Relaxed structures from a DFT study of a 6-layer stack of BN in Ab Ca Ab Bc Ca Ab stacking; sites lettered from the bottom, anions in capitals

They can include metastable forms, forms that only their symmetry keeps from distorting, and reference structures, such as a clean host or a free molecule. Many lattices were held, and may come from another functional.

A free-standing sheet (6 B and 6 N atoms), relaxed in r2SCAN+rVV10:
12
Lattice="2.1632 -1.2489 0 2.1632 1.2489 0 0 0 30" pbc="T T F"
N 0 0 6.833
B 1.442 0 6.834
B 0 0 10.108
N 2.884 0 10.108
N 0 0 13.368
B 1.442 0 13.369
N 1.442 0 16.629
B 2.884 0 16.63
B 0 0 19.892
N 2.884 0 19.892
N 0 0 23.17
B 1.442 0 23.168

A free-standing sheet (6 B and 6 N atoms), relaxed in rev-vdW-DF2:
12
Lattice="2.1726 -1.2544 0 2.1726 1.2544 0 0 0 30" pbc="T T F"
N 0 0 6.841
B 1.448 0 6.842
B 0 0 10.11
N 2.897 0 10.11
N 0 0 13.368
B 1.448 0 13.369
N 1.448 0 16.628
B 2.897 0 16.629
B 0 0 19.89
N 2.897 0 19.889
N 0 0 23.162
B 1.448 0 23.162

A free-standing sheet (6 B and 6 N atoms), relaxed in optB86b-vdW:
12
Lattice="2.1739 -1.2551 0 2.1739 1.2551 0 0 0 30" pbc="T T F"
N 0 0 6.872
B 1.449 0 6.872
B 0 0 10.127
N 2.899 0 10.127
N 0 0 13.374
B 1.449 0 13.375
N 1.449 0 16.623
B 2.899 0 16.623
B 0 0 19.873
N 2.899 0 19.872
N 0 0 23.131
B 1.449 0 23.131

A free-standing sheet (6 B and 6 N atoms), relaxed in LDA:
12
Lattice="2.156 -1.2447 0 2.156 1.2447 0 0 0 30" pbc="T T F"
N 0 0 6.927
B 1.437 0 6.929
B 0 0 10.152
N 2.875 0 10.152
N 0 0 13.381
B 1.437 0 13.382
N 1.437 0 16.614
B 2.875 0 16.615
B 0 0 19.848
N 2.875 0 19.847
N 0 0 23.077
B 1.437 0 23.075
